Calculated properties

Within optB86b-vdW on r2SCAN geometries, interstitial Ta in Ti2N (P42/mnm) (remark: not checked against measurements; it pushes an atom of Ti off its site) is found to have a Ta defect formation energy (reference: elemental bulk Ta) of 5.22 eV.

wurtzite AlN alloyed with Ca and Ta at 16.7% and 8.33% of the cation sites, respectively (stress-free, Al₃₆Ca₈Ta₄N₄₈ SQS supercell, one configuration) was studied in DFT (LDA) (remark: the same calculation in r2SCAN+rVV10 missed its lab check), where its high-frequency relative permittivity ε∞ perpendicular to c equals 5.21 and its ε∞ parallel to c equals 5.41.